First-principles data

Crystal, Symmetry, Case, measured, Functional, Remark, Result
CoNi2Si6, P-3m1, -, -, WC, -, mean density of states in a window of roughly ±0.2 eV centred on EF 0.192 states/eV per atom
SiO2, P6222, "+2% uniaxial strain along [0001], other dimensions held", -, rigid-ion Morse (force field), -, strain-induced change in total energy 3.367 meV/atom; stress along the uniaxial loading direction (positive for tension) 3.877 GPa
Cr₃P, #82, +1% biaxial strain parallel to (001), -, DFT-PBE, doubtful, strain-induced change in total energy 3.110 meV/atom; direction-averaged in-plane stress σip (positive for tension) 4.118 GPa
V9FeC6, I4/m, -, -, DFT-PBE, -, magnetic moment 0.08 μB per atom
FeZr₅Sb₃, #193, -, -, DFT-PBE, -, magnetic moment 0.16 μB per atom
Ta₂SrBaO₆, #38, -, -, DFT-PBE, -, V/N 13.7 Å³ per atom
WTa₃C₄, #12, "(001)-plane biaxial strain: +3%, cell clamped out of plane", -, DFT-PBEsol, -, mean density of states in a window of roughly ±0.2 eV centred on EF 0.385 states/eV per atom
rutile magnesium difluoride, -, initial structure: rutile, "optical gap 11.8 eV (single crystal, approximate one-photon absorption edge)", GLLB-SC, -, computed lowest direct bandgap 13.02 eV
LaCeMg₂, #225, -0.5% biaxial strain parallel to (001), -, DFT-PBEsol, -, Fermi-surface average of vF 1.133 10⁵ m/s; largest on-site spin moment 0.784 μB; strain-induced change in total energy 0.190 meV/atom; direction-averaged in-plane stress σip (positive for tension) -0.193 GPa
NbNiS₄, #187, +2.4% biaxial strain parallel to (0001), -, PBE+D3(BJ), -, V/N 18.4 Å³ per atom
Al₃In₅N₈, #12, "C2/m site ordering, fraction of unlike pairs = 58%", -, vdW-DF2, "doubtful: the cells may differ in a second way, such as a distortion that only some of them made, so their differences needn't come from the stated change", computed band gap 0.78 eV
indium(III) arsenate, #152, -, -, HSE06@PBE, -, computed band gap 4.20 eV
YAl₅N₆, #123, -, -, DFT-PBEsol, -, formation energy -1.25 eV/atom
Na₅Cl₃I₂, #12, +1% biaxial strain parallel to (001), -, HSE06@PBE, -, computed lowest direct bandgap 4.429 eV
Ga₄TeSe₃, #156, +0.5% biaxial strain parallel to (0001), -, r²SCAN+rVV10, -, electron effective mass m* 0.11 m0
Ni₃PtFe₃, #160, +1.2% biaxial strain parallel to (0001), -, DFT-PBE, -, V/N 12.4 Å³ per atom
defect pyrochlore CrNiRbF₆, #74, -, -, DFT-r2SCAN, -, largest on-site spin moment 2.860 μB
W3VS8, Imm2, -0.5% uniaxial strain along [100], -, GFN1-xTB (tight binding), -, V/N 16.5 Å³ per atom
TaRhIrCo, Pmmm, -, -, PET-OMat-S (machine-learned potential), -, frequency of the lowest Γ-point optical mode (negative values denote imaginary frequencies) 119.8 cm⁻¹
Zr₃GeO₈, #25, -, -, rigid-ion Morse (force field), doubtful: it relaxed to a cell whose proportions differ from the given one's by over 8%, frequency of the lowest Γ-point optical mode (negative values denote imaginary frequencies) 101.3 cm⁻¹
BiSbO4, P21/c, -1.5% biaxial strain in the (001) plane, -, HSE06@PBE, -, computed band gap 2.60 eV
CuVI₂F, #12, pressurized to 3 GPa, -, DFT-PBEsol, -, longest V bond length in the first coordination shell 1.957 angstrom; volume strain εV -6.151 %
Mg₄AsCl₅, #189, -, -, SevenNet-l3i5 (machine-learned potential), -, Voigt–Reuss–Hill shear modulus 12.23 GPa; Hill Young's modulus EH 33.07 GPa; C11 49.39 GPa; C12 39.14 GPa; C13 18.35 GPa; C33 85.57 GPa
hexagonal zinc(II) sulfide, -, "(0001)-plane biaxial strain: -1.5%, cell clamped out of plane", -, SCAN, -, strain-induced change in total energy 6.421 meV/atom; direction-averaged in-plane stress σip (positive for tension) -3.144 GPa
Ru5Si3, Pbam, -2.4% uniaxial strain along [001], -, DFT (LDA), -, V/N 12.5 Å³ per atom
GeSi5, I-4m2, -0.5% biaxial strain in the (110) plane, -, DFT-PBEsol, -, frequency of the lowest Γ-point optical mode (negative values denote imaginary frequencies) 105.5 cm⁻¹
W₃Ta₃N₄, #99, +1.5% uniaxial deformation along [001], -, optB88-vdW, -, mean density of states in a window of roughly ±0.2 eV centred on EF 0.280 states/eV per atom; strain-induced change in total energy 3.301 meV/atom; stress along the uniaxial loading direction (positive for tension) 6.041 GPa
InGaCa₂, #38, -, -, PET-OMAD-S (machine-learned potential), -, Voigt–Reuss–Hill shear modulus 22.64 GPa; Hill Young's modulus EH 55.63 GPa; VRH Poisson's ratio 0.229; polycrystalline P-wave velocity 3.985 km/s; aggregate shear-wave velocity VS 2.363 km/s; ΘD (elastic) 259.4 K
Nb4CN2, I4/mmm, -, -, SevenNet-0 (machine-learned potential), -, frequency of the lowest Γ-point optical mode (negative values denote imaginary frequencies) 49.27 cm⁻¹
AlInMgO₄, #160, -, -, DFT-r2SCAN, without LO-TO splitting, highest optical phonon frequency at Γ 724 cm⁻¹
MoSiC₂, #156, -0.75% biaxial strain parallel to (0001), -, DFT-PBE, -, V/N 11.5 Å³ per atom
W₄Se₇Te, #156, "(0001)-plane biaxial strain: +2%, cell clamped out of plane", -, GFN1-xTB (tight binding), -, strain-induced change in total energy 9.102 meV/atom; direction-averaged in-plane stress σip (positive for tension) 3.704 GPa